## bare (101) surface of anatase TiO2, Cl atom (in Cl3Hf; bonded to Hf, and to Ti of the surface; one of 2 alike) of the adsorbed product of the step HfCl4 → HfCl3* + Cl*, at a coverage of 0.86/nm²
r2SCAN+rVV10 results
remark: the product may have lower forms
internuclear distance of the chlorine-hafnium bond: 2.61 Å
interatomic distance of the Cl-Ti bond (adsorbate to substrate): 2.50 Å
height above the topmost non-hydrogen atom of the adsorbate-free surface: 1.7 Å

## the gas-phase dissociative electron attachment e⁻ + BBr2(SH) → BBr(SH) + Br⁻
PBE0-D3(BJ)//ωB97X-D3(BJ) results
remark: not checked against measurements
thermochemical onset at 0 K: 0.92 eV